Calculated properties

Crystal & Symmetry & Functional & Result \\
\hline
cubic Ca2HgPb intermetallic & Fm-3m, No. 225 & r²SCAN & mean Bader charge (Ca) 1.36 e; mean Bader charge (Hg) -1.02 e; mean Bader charge (Pb) -1.70 e \\
trigonal Mg2HfRh3 intermetallic & P-3m1, No. 164 & r²SCAN & mean Bader charge (Mg) 1.59 e; mean Bader charge (Hf) 1.64 e; mean Bader charge (Rh) -1.61 e \\
Na4Sc3MoO8 & R-3m & r2SCAN+U & mean Bader charge (Na) 0.86 e; mean Bader charge (Sc) 2.05 e; mean Bader charge (Mo) 1.85 e; mean Bader charge (O) -1.43 e \\
monoclinic Y5Al4 intermetallic & P2_1/c, No. 14 & r²SCAN & mean Bader charge (Y) 1.47 e; mean Bader charge (Al) -1.83 e \\
nitronium nitrate (N2O5) & P6_3/mmc, No. 194 & r2SCAN+rVV10 & mean Bader charge (N) 0.96 e; mean Bader charge (O) -0.38 e \\
monoclinic Ca2PdAu intermetallic & P2_1/m, No. 11 & r²SCAN & mean Bader charge (Ca) 1.38 e; mean Bader charge (Pd) -1.36 e; mean Bader charge (Au) -1.39 e \\
orthorhombic zinc chromium titanium sulfide ZnCrTiS4 & Imma, No. 74 & r²SCAN & mean Bader charge (Zn) 0.97 e; mean Bader charge (Cr) 1.42 e; mean Bader charge (Ti) 1.74 e; mean Bader charge (S) -1.03 e \\
monoclinic RbKGeSe2S & C2/m, No. 12 & r2SCAN+rVV10 & mean Bader charge (Rb) 0.82 e; mean Bader charge (K) 0.82 e; mean Bader charge (Ge) 1.20 e; mean Bader charge (Se) -0.95 e; mean Bader charge (S) -0.94 e \\
TiW4Si10 & I4/mmm & r²SCAN & mean Bader charge (Ti) 1.24 e; mean Bader charge (W) 0.13 e; mean Bader charge (Si) -0.17 e \\
trigonal cesium europium chromium oxide CsEuCr2O8 & P-3m1, No. 164 & r²SCAN & mean Bader charge (Cs) 0.93 e; mean Bader charge (Eu) 2.22 e; mean Bader charge (Cr) 2.21 e; mean Bader charge (O) -0.95 e \\
monoclinic sodium lead niobium selenide Na3Pb2NbSe6 & C2/m, No. 12 & r2SCAN+rVV10 & mean Bader charge (Na) 0.86 e; mean Bader charge (Pb) 0.96 e; mean Bader charge (Nb) 1.86 e; mean Bader charge (Se) -1.06 e \\
trigonal strontium nitride Sr2N & P-3m1, No. 164 & r2SCAN+rVV10 & mean Bader charge (Sr) 1.00 e; mean Bader charge (N) -2.00 e \\